Simulation summary

With rev-vdW-DF2//r2SCAN+rVV10, we obtain for the reaction La(SCH3)* + Cl* + CH3SH(g) → La(SCH3)2* + HCl(g) at a top La atom (originally bonded to 8 Cl) on LaCl₃(101̄0) facet (simulation cell with a 1.96 nm² cross-section parallel to the surface) (remark: not checked against measurements) an energy change on ligand uptake of 0.41 eV. Calculations on a pair made of substitutional Mg on the Si site and the O interstitial in 4H-carborundum (space group #186) (4H polytype, charge +1, spin 1/2, on the quasi-cubic site of Si, about C1 symmetry, nucleus: Si with 4 C at 1.86 to 1.88 Å, 1.86 Å from the atom with the most spin, the higher in isotropic coupling's size of 2 such) with DD-PBE0 on HSE06 geometries (remark: the isotropic part lacks core polarization) yield an isotropic part of the ²⁹Si hyperfine tensor of 25.6 MHz and a b(²⁹Si) (A∥ = a + 2b) of 0.56 MHz.